DFT results

| crystal | case | functional | remark | result |
|---|---|---|---|---|
| CHNH2(ads) → NH2(ads) + CH(ads) on F-covered Ir(111), initial F coverage 9.7 atoms nm⁻² | 1.03 nm² cell | RPBE//rev-vdW-DF2 | not checked against measurements | surface reaction energy ΔE, each adsorbate in its own cell 0.39 eV |
| the reaction ZrCl2* → ZrCl* + Cl* on Si-terminated ZrSi2(021) (axes c < a < b) | - | r2SCAN+rVV10//rev-vdW-DF2 | this method puts whole depositions too far uphill | surface reaction energy ΔE, each adsorbate in its own cell 0.02 eV |
| unpassivated Ru(0001) surface | reaction TiCl2* → TiCl* + Cl* (further dissociation; following TiCl4 → TiCl3* + Cl* and then TiCl3* → TiCl2* + Cl*; the grafted Ti is bonded to four Ru of the surface), 1.01 nm² cell | rev-vdW-DF2//r2SCAN+rVV10 | not checked against measurements | reaction energy 0.67 eV; energy of reaction to the product, lowest-energy site found 0.59 eV |
| OH-terminated amorphous SiO2 (4.1 OH nm⁻²) | reaction OH* + toluidine → C7H8N* + H2O (toluidine = p-toluidine), 1.45 nm² cell | HSE06-D3(BJ)//r2SCAN+rVV10 | not checked against measurements; one patch of a glass that a learned potential made; the slab has a lower form | ΔE, separated reactants → adsorbed products -0.61 eV; reaction energy from the separated reactants to the separated products -0.11 eV; product desorption energy 0.50 eV |
| hydrogenated amorphous silicon carbide (SiC:H) with 42% H (modelled as Si40C44H60) | reaction Si-CH3 + H2O → Si-OH + CH4 of one molecule with one Si-CH3 bond, at one 1.88 Å bond picked as typical, with the attacked Si bonded to 4 C, and the leaving C to 3 H and 1 Si at angles of 106°, 108° and 120° to the bond | r2SCAN on r2SCAN+rVV10 geometries | the same calculation in r2SCAN+rVV10 missed its lab check on reaction energies; the glass is a bond-switching model | ΔE_r (free gas + empty glass → reacted glass + free gaseous byproduct, < 0 if favorable) -1.35 eV |
| the reaction H2O2* + Cl* → OOH* + HCl* on Rh(111) | - | rev-vdW-DF2 | not checked against measurements; a bond is so stretched that an adsorbate may be little more than its pieces | surface reaction energy ΔE, each adsorbate in its own cell 1.26 eV |
| pristine TiN(100) | reaction MoO2Br2 → MoO2Br* + Br* at a full inhibitor layer of bis(dimethylamino)dimethylsilane (bound by SiMe2(NMe2)2 → SiC4H12N* + C2H6N*; 1.1 per nm²), 1.78 nm² cell | optB88-vdW//r2SCAN+rVV10 | not checked against measurements | ΔE, separated reactants → adsorbed products -3.82 eV |
| elementary step SiHCl3* → SiCl3* + H* on the Si termination of tetragonal MoSi2(112) at 12.1 nm⁻² O precoverage | 1.24 nm² cell | RPBE//rev-vdW-DF2 | not checked against measurements; the surface itself rearranges; the layer rearranges into a lower form than its reference; the layer has a lower arrangement that the search missed; may include a further rebuilding of the surface | surface reaction energy ΔE, each adsorbate in its own cell -0.19 eV |